crystal & space group & case & method & remark & result \\
\hline
rhombohedral LaGaO3 & R-3c & Pb substituting for Ga, 1 in 8 & r2SCAN+rVV10 & - & net spin magnetic moment per cell 1 μB; largest single-site spin moment (m_max) 0.209 μB \\
magnesium orthosilicate & P-3m1 & point defect B_{Si}, 1 in 6 & r2SCAN+rVV10 & - & net spin magnetic moment per cell 1 μB; largest single-site spin moment (m_max) 0.251 μB \\
double perovskite Ca2FeSbO6 & - & point defect Co_{Fe}, 1 in 4 & DFT (PBEsol) & not the ground state; doubtful: the moment doesn't fit the electron count, so bands are partly filled on this k-mesh & net spin magnetic moment per cell 18.55 μB; largest single-site spin moment (m_max) 3.844 μB \\
SrPuO4 & R-3m & Nb substituting for Pu, 1 in 4 & HSE06 hybrid DFT & - & net spin magnetic moment per cell 5 μB; largest single-site spin moment (m_max) 2.584 μB \\
ordered Cs2Cd0.5Zn0.5Pb & C2/m & point defect Ag_{Cd}, 1 in 4 & r2SCAN+rVV10 & - & net spin magnetic moment per cell 1 μB; largest single-site spin moment (m_max) 0.085 μB \\
ScAuO3 & Cmmm & neutral Li interstitial, 30-atom cell & BEEF-vdW & - & net spin magnetic moment per cell 0.999 μB; largest single-site spin moment (m_max) 0.437 μB \\
Hf3PtS8 & - & neutral Hf vacancy (site 1 of 2) in a sheet, 36-atom cell & DFT-LDA & doubtful: the moment doesn't fit the electron count, so bands are partly filled on this k-mesh & net spin magnetic moment per cell 2.753 μB; largest single-site spin moment (m_max) 0.392 μB \\
HfMoO4 & I41/amd & neutral point defect Mo_{Hf}, 24-atom cell & r2SCAN meta-GGA & - & net spin magnetic moment per cell 10 μB; largest single-site spin moment (m_max) 1.461 μB \\
W2Mo2S7Te & Pm & Fe substituting for Mo (next to 5 S and 1 Te), 1 in 4 & r2SCAN+D3(BJ) & - & net spin magnetic moment per cell 2 μB; largest single-site spin moment (m_max) 2.533 μB \\
magnesium sulfide & P42/mnm & point defect P_{S}, 1 in 16 & LMBJ & - & net spin magnetic moment per cell 1 μB; largest single-site spin moment (m_max) 0.349 μB \\
pyrochlore manganese pyroantimonate & - & point defect N_{O} (4-fold site), 1 in 28 & r2SCAN+rVV10 & not the ground state & net spin magnetic moment per cell 38.97 μB; largest single-site spin moment (m_max) 4.470 μB \\
Ag3CuCo2Sn2 & R-3m & neutral Sn vacancy, 32-atom cell & HSE06 hybrid DFT & doubtful & net spin magnetic moment per cell 14.92 μB \\
ordered Ga0.2Al0.8As0.4Sb0.6 & P1 & neutral point defect V_{Sb} (next to 4 Al), 40-atom cell & r2SCAN meta-GGA & - & net spin magnetic moment per cell 1 μB; largest single-site spin moment (m_max) 0.223 μB \\
ilmenite magnesium titanate & - & point defect Cd_{Ti}, 12.5% Cd & r2SCAN+D3(BJ) & - & net spin magnetic moment per cell 2 μB; largest single-site spin moment (m_max) 0.362 μB \\
CsLaSTe & R3m & neutral point defect V_{Te}, 28-atom cell & vdW-DF-C09 & doubtful: the moment doesn't fit the electron count, so bands are partly filled on this k-mesh & net spin magnetic moment per cell 1.547 μB; largest single-site spin moment (m_max) 0.299 μB \\
α-NaFeO2-type KCeS2 & - & point defect La_{Ce}, 1 in 7 & r2SCAN meta-GGA & - & net spin magnetic moment per cell 6 μB; largest single-site spin moment (m_max) 0.980 μB \\